a single Sn adatom at an A step (with a square microfacet) of Ag(111) was studied in r2SCAN+rVV10 (remark: this method missed its lab check on barriers), where its hopping barrier on the upper terrace equals 0.061 eV, its hopping barrier along the step's foot equals 0.304 eV, its barrier for descending the step by a hop, from its upper edge equals 0.511 eV, its Ehrlich-Schwoebel barrier by a hop (descent saddle less terrace saddle) equals 0.444 eV, its barrier for descending the step by exchange, from its upper edge equals 0.028 eV and its Ehrlich-Schwoebel barrier by exchange (descent saddle less terrace saddle) equals -0.040 eV.
Within RPBE, a single Fe adatom at a B step (with a triangular microfacet) of Au(111) (remark: the same calculation in r2SCAN+rVV10 missed its lab check on barriers) is found to have a hopping barrier on the upper terrace of 0.046 eV, a hopping barrier along the step's foot of 0.329 eV, a barrier for descending the step by a hop, from its upper edge of 0.459 eV, a Ehrlich-Schwoebel barrier by a hop (descent saddle less terrace saddle) of 0.327 eV, a barrier for descending the step by exchange, from its upper edge of 0.033 eV and a Ehrlich-Schwoebel barrier by exchange (descent saddle less terrace saddle) of -0.099 eV.